Computed values

- trimethylsiloxy-functionalized α-cristobalite SiO<sub>2</sub>(101) (2.4 OSiMe3 and 2.4 OH per nm²) with adsorbed SO<sub>2</sub>, associative (non-dissociative) adsorption at 0.61 nm⁻²: ωB97M-V//r2SCAN+rVV10 (remark: not checked against measurements; distant slab atoms move, so it may depend on the cell's size; one of several forms of this termination; at best metastable, as a reacted form is lower in r2SCAN+rVV10) adsorption energy, negative when adsorption is favourable -0.56 eV
- Ta(NtBu)(NEt2)3 adsorbed on Si(100)-(2×1), with one H on each dimer atom, coverage 0.42 per nm², intact: r2SCAN+rVV10 (remark: not checked against measurements) adsorption energy, negative when adsorption is favourable -0.74 eV